Computed values

compound  space group  functional  result
SrPtAl$_{3}$  I4mm  sX-LDA  density of states within about 0.2 eV of the Fermi energy 0.389 states/eV per atom
Te4Sb3AsI4  Cm  r²SCAN+D3(BJ)  mean bond length at the As site for 6-fold coordination 3.032 angstrom; mean bond length at the Sb site for 6-fold coordination 3.079 angstrom
AuCrSe$_{2}$  R3m  r²SCAN+rVV10  formation energy from the elements -0.4 eV per atom
Ag$_{3}$Tl$_{3}$Te$_{4}$Se$_{2}$  C2/m  DFT (PBEsol)  volume 26 Å^3/atom